We ran AM05 on a (010) slab of CoGa₂ (Fddd, orthorhombic) (6.5 Å thick layer) and found that its average DOS within approximately ±0.2 eV of the Fermi level is 0.812 states/eV per atom.
We ran TM on B₃TaV (Cmcm, orthorhombic) and found that its average DOS within approximately ±0.2 eV of the Fermi level is 0.332 states/eV per atom.
We ran MS-PBEl on the (110) surface of SnTe3 (P4/mmm) (15.7 Å film) (remark: doubtful) and found that its average DOS within approximately ±0.2 eV of the Fermi level is 0.357 states/eV per atom.
When a (100) slab of FeNb₅ (Cmmm, orthorhombic) (4.5 Å thick layer) is calculated with MS-B86bl, the average DOS within approximately ±0.2 eV of the Fermi level is 1.328 states/eV per atom, the spin polarization near EF is -3.64 % and the highest spin magnetic moment among all atomic sites is 0.666 Bohr magnetons.
When Au₄CaCd₂ (I4/mmm, tetragonal) is calculated with HSE12, the average DOS within approximately ±0.2 eV of the Fermi level is 0.226 states/eV per atom.
We ran HSE06 hybrid DFT on a (101̄0) slab of Cr₄Mo₂V₃ (P3̄m1, trigonal) (7.2 Å thick layer) and found that its average DOS within approximately ±0.2 eV of the Fermi level is 0.548 states/eV per atom.
When Al₄CuTi₂ (R3m, rhombohedral) is calculated with r2SCAN meta-GGA, the average DOS within approximately ±0.2 eV of the Fermi level is 0.738 states/eV per atom.
When a (110) slab of Ir₅Sc₄Ti (P4/mmm, tetragonal) (8.7 Å thick layer) is calculated with DFT (PBEsol), the average DOS within approximately ±0.2 eV of the Fermi level is 0.700 states/eV per atom.
We ran DFT (PBEsol) on CoHfScZn (P4mm, tetragonal) and found that its average DOS within approximately ±0.2 eV of the Fermi level is 0.817 states/eV per atom, its avg. Fermi velocity vF is 3.017 10⁵ m/s, its spin polarization near EF is -9.90 %, its modulus of rigidity (Hill average) is 47.50 GPa, its Young's modulus (Voigt–Reuss–Hill average) is 125.4 GPa and its elastic tensor component C11 is 170.8 GPa.
When a (110) slab of PdPtSc₂ (Fm3̄m, cubic) (6.9 Å thick layer) is calculated with DFT (PBEsol), the average DOS within approximately ±0.2 eV of the Fermi level is 0.726 states/eV per atom.
When a (001) surface slab of LaSn (about 13 Å thick, with strontium in place of the outermost lanthanum) is calculated with r2SCAN meta-GGA, the average DOS within approximately ±0.2 eV of the Fermi level is 0.817 states/eV per atom.
When SrNiGe3 (I4mm) is calculated with DFT (PBEsol), the average DOS within approximately ±0.2 eV of the Fermi level is 0.330 states/eV per atom, the modulus of rigidity (Hill average) is 45.29 GPa, the Young's modulus (Voigt–Reuss–Hill average) is 115.4 GPa, the elastic tensor component C11 is 134.1 GPa, the elastic tensor component C12 is 60.03 GPa and the elastic tensor component C13 is 59.01 GPa.